First-principles data

Compound & Case & Method & Length of its H-Ge bond to the surface (before the kick) [Å] & Bader charge of the kicked H (before the kick) [e] \\
\hline
H:Si$_{0.5}$Ge$_{0.5}$(100)-2×1 with one terminal H on each of the two atoms of every dimer & recoil ejection of H from the surface, topmost H, bonded to 1 surface Ge atom, initial velocity along the outward normal, 1.22 nm² supercell, T = 0 K & r²SCAN & 1.54 & -0.28 \\